DFT results

crystal  space group  system  theory  d<sub>NN</sub>(Ti–Al) at q = +2 [angstrom]  d<sub>NN</sub>(Ti–Al) at q = +1 [angstrom]  d<sub>NN</sub>(Ti–Al) at q = 0 [angstrom]
AlSb  F-43m  interstitial Ti  DD-RSH-CAM  2.80  2.75  2.68